DFT results

Within TASK, N substituting for O near the a-Al2O3/a-InGaZn4O7 interface (2.2 Å into the a-InGaZn4O7 from interface 1) (remark: one site in one model; shallow levels aren't counted; includes a wider rearrangement of the stack; a more oxidized form may be more stable) is found to have a q(EF = E_VBM), a-InGaZn4O7 of 5 e and a q at EF = E_CBM of amorphous InGaZn4O7 of -1 e.